First-principles data

compound & space group & functional & average volume per atom [Å³ per atom] \\
\hline
Ag$_{3}$Bi & Pmmn & DFT (r2SCAN) & 21 \\